DFT results

At the r2SCAN+D3(BJ) level, Zr₂TiHfS₂Se₆ in P1, triclinic shows a directional harmonic mean hole mass ⟨1/m_h*⟩⁻¹ of 0.284 m_0, a Hill shear modulus of 25.09 GPa, a Hill Young's modulus E_H of 61.07 GPa, a frequency of the highest optical mode at Γ in the computed cell of 314.9 cm^-1, a mixing enthalpy with respect to Cm HfZrSSe₃ and Cm TiZrSSe₃ of 3.844 meV atom⁻¹ and a Voigt-Reuss-Hill Poisson ratio ν_VRH of 0.217.

At the DFT (LDA) level, AlInRb₂S₄ in P2/m, monoclinic shows a directional harmonic mean hole mass ⟨1/m_h*⟩⁻¹ of 0.722 m_0.

At the DFT-r2SCAN level, ZnHgCd₂Te₄ in Amm2, orthorhombic shows a directional harmonic mean hole mass ⟨1/m_h*⟩⁻¹ of 0.157 m_0.

At the WC level, GaRb₃H₆ in Fm3̄m, cubic (remark: doubtful) shows a directional harmonic mean hole mass ⟨1/m_h*⟩⁻¹ of 1.483 m_0.

At the DFT-r2SCAN level, In₂PAs in R3̄m, rhombohedral shows a directional harmonic mean hole mass ⟨1/m_h*⟩⁻¹ of 0.104 m_0.

According to TASK, Rb2AsCl5 in I4mm (remark: doubtful) has a directional harmonic mean hole mass ⟨1/m_h*⟩⁻¹ of 2.876 m_0.

At the LAK level, B₂NP in P4̄m2, tetragonal (+2.4% biaxial strain parallel to (001)) shows a directional harmonic mean hole mass ⟨1/m_h*⟩⁻¹ of 0.314 m_0, a total energy per atom referenced to zero strain of 15.15 meV atom⁻¹ and an average in-plane stress (tensile positive) of 11.25 GPa.

At the WC level, PbMg₂S₃ in P3̄m1, trigonal shows a directional harmonic mean hole mass ⟨1/m_h*⟩⁻¹ of 0.391 m_0.

At the DFT-PBEsol level, PbPdF₆ in R3̄, rhombohedral shows a directional harmonic mean hole mass ⟨1/m_h*⟩⁻¹ of 3.131 m_0, a Hill shear modulus of 10.08 GPa, a Hill Young's modulus E_H of 21.87 GPa, an elastic stiffness c11 of 18.76 GPa and an elastic stiffness c12 of -4.78 GPa.

According to LMBJ, ZnBeS₂ in Pmc2₁, orthorhombic has a directional harmonic mean hole mass ⟨1/m_h*⟩⁻¹ of 0.740 m_0.

At the OFR2 level, AlGa₄ScN₆ in P3m1, trigonal shows a directional harmonic mean hole mass ⟨1/m_h*⟩⁻¹ of 0.628 m_0.

According to TM, CaSb2SnO6 in R3 (remark: doubtful) has a directional harmonic mean hole mass ⟨1/m_h*⟩⁻¹ of 6.746 m_0.